Calculated properties

r2SCAN+rVV10 predicts that a two-dimensional crystal of SnSbTe3 (space group No. 11) (2-layer slab) has an electron work function of 4.96 eV.

HSE06 gives the (100) surface of Ba3Al2Sn2 (space group No. 71) (11.4-Å-thick slab) an electron work function of 3.17 eV.

LDA gives a film, in (010) orientation, of Ba5ZnIn2 (about 7 Å thick, orientation given in the ordered crystal's axes, with lanthanum in place of the outermost barium) an electron work function of 2.79 eV.

HSE06 predicts that the (001) surface of CaPd4P2 (space group P42/mnm) (9.2 Å film) has an electron work function of 4.21 eV.

r2SCAN predicts that the (001) surface of ZrNiSi (space group No. 139) (12.9-Å-thick slab) has an electron work function of 2.91 eV.

PBEsol gives the (001) surface of MoSi2 (space group Pnma) (16.7 Å film) an electron work function of 3.80 eV. Experiment gives MoSi2 (I4/mmm) a work function of 4.5 eV.

HSE06 predicts that the (101) surface of SrNi4Ga2 (space group No. 140) (5.2-Å-thick slab) has an electron work function of 3.08 eV.

r2SCAN gives the (100) surface of Pd6CuAs (space group I4/mmm) (8.1 Å film) an electron work function of 4.91 eV.

TM gives the (101) surface of Hf4GeSi (space group P4/mcc) (10.2 Å film) an electron work function of 3.55 eV.

PBEsol predicts that a film, in (010) orientation, of Sr3Al2Ge2 (thickness ~7 Å, Ga replacing the outermost Al atoms) has an electron work function of 3.36 eV.

v2-sregTM gives a film, in (10-10) orientation, of InBiO2 (about 9 Å thick, orientation given in the ordered crystal's axes, with gold in place of the outermost bismuth) an electron work function of 4.12 eV.

r2SCAN+D3(BJ)-ATM+SOC predicts that the (001) surface of PdHg (space group No. 198) (13.0-Å-thick slab) has an electron work function of 4.53 eV.

r2SCAN predicts that the (100) surface of Sc3Pd2 (space group No. 127) (7.3-Å-thick slab) has an electron work function of 3.59 eV.

PBEsol predicts that the (010) surface of FeCo3Pt (space group No. 11) (7.2-Å-thick slab) has an electron work function of 4.88 eV.

OFR2 predicts that the (001) surface of TaPt2 (space group No. 139) (16.8-Å-thick slab) has an electron work function of 5.28 eV.

LAK predicts that the (110) surface of TaRuAu (space group No. 107) (11.7-Å-thick slab) has an electron work function of 4.70 eV.

HSE06 predicts that the (110) surface of HfZr2Ti2N5 (space group No. 107) (4.4-Å-thick slab) has an electron work function of 2.42 eV.

r2SCAN predicts that the (110) surface of ScNi2Zn (space group P4/mmm) (11.0 Å film) has an electron work function of 4.17 eV.

r2SCAN-L gives the (10-10) surface of Ag5Al (space group P-62m) (17.1 Å film) an electron work function of 4.08 eV.

r2SCAN gives the (010) surface of Zr2CrN3 (space group Immm) (4.5 Å film) (remark: doubtful) an electron work function of 2.62 eV.

HISS gives the (100) surface of Hf2Si (space group I4/mcm) (6.5 Å film) an electron work function of 2.74 eV.

PBEsol predicts that the (110) surface of TiV2 (space group I4/mmm) (10.7 Å film) has an electron work function of 4.67 eV.

r2SCAN predicts that the (001) surface of Rh5Ni4 (space group No. 139) (3.6-Å-thick slab) (remark: doubtful) has an electron work function of 4.79 eV.

vdW-DF-cx predicts that the (100) surface of LaIrRhAs2 (space group No. 129) (8.6-Å-thick slab) has an electron work function of 4.11 eV.